Calculations on wurtzite CdTe with MS2 yield a bulk modulus K of 41 GPa. Experimentally, CdTe (zincblende, F-43m) has a bulk modulus of 42 GPa.

With PET-OMat-S (machine-learned potential), we obtain for BaMgTe<sub>2</sub>O<sub>7</sub> in Ama2, #40 (-1.5% uniaxial strain along [100]) a strain energy E<sub>s</sub> of 1.830 meV/atom and a uniaxial tensile stress (negative in compression) of -2.651 GPa.

Calculations on a freestanding sheet of Ge4SSeTe2 with rev-vdW-DF2 (remark: doubtful) yield an ionisation energy of 4.7 eV.

With HSE06@PBE, we obtain for 6H-ZnS in P6<sub>3</sub>mc, #186 (-1.6% biaxial strain in the (0001) plane) a calculated lowest direct bandgap of 3.448 eV. Experimentally, unstrained ZnS (6H, P63mc) has a band gap of 3.84 eV.

With PET-OMat-S (machine-learned potential), we obtain for Fe<sub>2</sub>Pt<sub>3</sub>Ni<sub>3</sub> in Pmmm, #47 (remark: without LO-TO splitting) a maximum zone-center phonon frequency (no LO-TO splitting) of 264 1/cm.

Calculations on GeScSbS4 in R3m with rVV10 yield a calculated electronic band gap of 0.4 eV.

With PBE+D3(BJ), we obtain for ordered ZrSe<sub>0.5</sub>Te<sub>1.5</sub> in P3m1, #156 (+3% shear strain between [11-20] and [0001]) an average distance from each atom to its closest neighbor of 2.814 Å, a smallest first-neighbour distance of zirconium of 2.680 Å and a distance from Zr to its farthest first-shell neighbor of 2.911 Å.

Calculations on La<sub>2</sub>YLuO<sub>6</sub> in P3m1, #156 (-1% biaxial strain in the (0001) plane) with SevenNet-l3i5 (machine-learned potential) yield an atomic volume of 15 Å³/atom.